First-principles data

1. TiAg2 in Cmcm: OFR2 (remark: not the ground state) electronic density of states near the Fermi level (within about 0.2 eV) 0.462 states/eV per atom, electron spin polarization in an energy window around EF 18.47 %, highest spin magnetic moment among all atomic sites 0.565 μB
2. ZrCuGa5 in P4/mmm, tetragonal: HSE03 electronic density of states near the Fermi level (within about 0.2 eV) 0.331 states/eV per atom
3. Gd3GaO in P-4m2, on the lattice of Gd3AlO: GGA-PBEsol calculated band-gap energy 0.00 eV
4. TlPS2Se2 in P1, triclinic: GGA-PBEsol softest optical mode frequency at q = 0 (negative if unstable) 54.47 cm-1
5. YInAl2N4 in I-4, tetragonal: r²SCAN (remark: doubtful) hole effective mass mh* harmonically averaged over directions 1.350 m_0
6. TiFeIrZn in F-43m, cubic: r²SCAN (remark: doubtful: the result may have an error that comes from the set-up or the analysis; without LO-TO splitting) highest Γ-point phonon frequency 216 cm-1
7. VInF3 in Pm-3m, cubic: GW (G0W0 from HSE06) calculated band-gap energy 3.11 eV
8. CoB in Pnma, orthorhombic, (001) biaxial strain, ε = +1.6%: HLE17 electronic density of states near the Fermi level (within about 0.2 eV) 0.237 states/eV per atom
9. Rb2AlF6 in P-3m1, trigonal: BEEF-vdW electronic density of states near the Fermi level (within about 0.2 eV) 1.704 states/eV per atom
10. BaSr4N2Se2 in C2/m, monoclinic: GGA-PBEsol softest optical mode frequency at q = 0 (negative if unstable) 34.27 cm-1
11. AlPTe3Se in P1, triclinic: HSE volume per atom 32.5 Å^3/atom
12. Sr2PtCoSi2 in P-4m2, tetragonal: r2SCAN+rVV10 volume per atom 23.4 Å^3/atom
13. InGa2P3 in Pmm2, orthorhombic: PET-MAD-S 1.6 (machine-learned potential) orientation-averaged phonon thermal conductivity at 300 K 38.68 W m⁻¹ K⁻¹, isotopically pure lattice thermal conductivity κ_pure at 300 K, averaged over x, y and z 39.93 W m⁻¹ K⁻¹
14. PtCu3 in R-3m, on the lattice of PtNi3: SOGGA electronic density of states near the Fermi level (within about 0.2 eV) 0.322 states/eV per atom, mean Fermi speed 8.828 10⁵ m/s
15. AuCuInGaTe3Se in P1, triclinic: GGA-PBEsol shear modulus (VRH average) 20.51 GPa, VRH Young's modulus 54.77 GPa, maximum zone-centre phonon frequency ω_max of the modelled cell 217.9 cm-1, energy relative to the composition-weighted average of AuCuInGaTe4 and AuCuInGaSe4 in their I-4 forms 7.686 meV/atom, Poisson's ratio (Voigt–Reuss–Hill average) 0.335, isotropic aggregate VP 3.511 km s⁻¹
16. InAl2BSb4 in Amm2: HSE (remark: doubtful: it includes the strain energy of another functional's geometry) formation energy from the elements 0.06 eV/atom
17. Al3Zr in P4/mmm, tetragonal: HSE (remark: doubtful) mean Fermi speed 5.161 10⁵ m/s
18. ScPd2ZnGa2 in P-3m1, trigonal, in the ScPd2AgGa2 lattice: N12 electronic density of states near the Fermi level (within about 0.2 eV) 0.545 states/eV per atom
19. NiCu2Zn in P4/mmm, tetragonal: vdW-DF-C09 (remark: doubtful) mean Fermi speed 6.364 10⁵ m/s
20. KYS2 in R-3m: DFT-LDA (remark: without LO-TO splitting) highest Γ-point phonon frequency 276 cm-1
21. SrAl2 in I41/amd: BLYP electronic density of states near the Fermi level (within about 0.2 eV) 0.677 states/eV per atom
22. Sc2GeS in I-42d, tetragonal: GGA-PBEsol formation energy from the elements -0.85 eV/atom
23. ordered Zr0.5Ti0.5AgCuIn in P-4m2, tetragonal, in the ZrTiPd2Cu2In2 lattice: r²SCAN ρph(300 K) in the ab plane 21.94 μΩ cm, phonon-limited resistivity along the c axis at 300 K 20.49 μΩ cm, dimensionless electron–phonon coupling λel-ph 0.322, 300 K electron mean free path 6.604 nm
24. LaCoH6 in R-3m: GAM (remark: without LO-TO splitting) highest Γ-point phonon frequency 1808 cm-1
25. HfPdAgSn in F-43m, cubic, in the HfPdAgAl lattice: HSE calculated band-gap energy 0.00 eV
26. ordered Hf0.5Zr0.5Ni2 in F-43m, cubic: MACE-MPA-0 (machine-learned potential) softest optical mode frequency at q = 0 (negative if unstable) 87.33 cm-1
27. ordered LiBa0.5Ca0.5As in P-3m1, trigonal: optB88-vdW volume per atom 23.7 Å^3/atom
28. GeIn2S2Te2 in R3m, rhombohedral: HSE electronic density of states near the Fermi level (within about 0.2 eV) 0.229 states/eV per atom
29. HfTiMoCu in F-43m, cubic: HSE calculated band-gap energy 0.00 eV
30. ordered CaCd1.5Zn0.5O3 in C2, monoclinic: GGA-PBEsol (remark: doubtful) hole effective mass mh* harmonically averaged over directions 2.199 m_0
31. gamma-Ca2SiO4: GGA-PBEsol (remark: without LO-TO splitting) highest Γ-point phonon frequency 913 cm-1
32. Zr2AuCd in P4mm, tetragonal: rSCAN electronic density of states near the Fermi level (within about 0.2 eV) 0.348 states/eV per atom, mean Fermi speed 5.074 10⁵ m/s